First-principles data

RPBE on rescaled PBEsol geometries predicts that an unsupported nanowire of diameter 1.05 nm with its axis along [0001], made of hexagonal Co (P6_3/mmc) (33 atoms per repeat, 300 K, current along the wire) (remark: not checked against measurements; a lower magnetic state may have been missed) has a fraction of bulk conductivity at the same constant scattering time of 0.465 and a majority-spin fraction of the ballistic conductance of 36 %.